At the r²SCAN ΔSCF on HSE06 geometries level, a Zr atom (bonded to 6 O at 1.98 to 2.25 Å; 2.5 Å from the defect's centre; 6.5 Å into the orthorhombic Hf0.5Zr0.5O2 from the other interface) at an O vacancy (charge +2; 4.5 Å into the orthorhombic Hf0.5Zr0.5O2 from the interface) in a stack of Hf0.5Zr0.5O2 (orthorhombic, (100) orientation) on SiO2 (amorphous) (remark: atoms' shifts narrowly missed their lab check; one small model of the interface; the alloy is an ordered stand-in; includes a wider rearrangement of the stack) shows a core-level Zr 3d binding-energy shift (relative to the same atom without the defect) of 0.17 eV.
According to r²SCAN ΔSCF, the vacancy-hydrogen pair (Vac_O–H_i) in ZrSiO4 (zirconium silicate) (I41/amd) (charge -3, atom: Zr with 1 H at 1.89 Å, 6 O at 2.22 to 2.75 Å, 1 Si at 2.58 Å and 1 Zr at 3.07 Å, 1.5 Å from the defect) (remark: such values missed their lab check, which had only other elements) has a core-level Zr 3d binding-energy shift (relative to the perfect crystal) of -4.48 eV, an initial-state part of the Zr 3d shift (relative to the perfect crystal) of -3.51 eV and a final-state (screening) part of the Zr 3d shift (relative to the perfect crystal) of -0.97 eV.